Calculated properties

CsMgIrCl$_6$ (space group P312, #149) by r2SCAN (remark: doubtful) → hole effective mass (harmonic mean over directions) 3.687 m₀
C$_6$H$_6$Se$_4$ (space group P2$_1$, #4), at 2 GPa by rVV10 → electron band mass 1.82 m₀
MnCoPt$_2$Ni$_2$ (space group P2/m, #10) by r2SCAN → lowest q = 0 optical phonon frequency ν$_{opt}$ (minus sign if imaginary) 53.27 cm-1
MgSn5O6 (space group P4mm), at 3 GPa by PBE0@PBE → calculated band-gap energy 0.95 eV